Calculated properties

Q: What does r2SCAN give for monoclinic Zr2SeS2 [C2/m, monoclinic]?
A: The stiffness matrix element C46 is 11.8 GPa.

Q: What does r2SCAN give for monoclinic Eu3NbO6 [P2_1/c, monoclinic]?
A: The stiffness matrix element C44 is 66.3 GPa, the stiffness matrix element C55 is 54.3 GPa, the stiffness matrix element C66 is 66.6 GPa, the stiffness matrix element C15 is -4.1 GPa, the stiffness matrix element C25 is 19.3 GPa and the stiffness matrix element C35 is -20.2 GPa.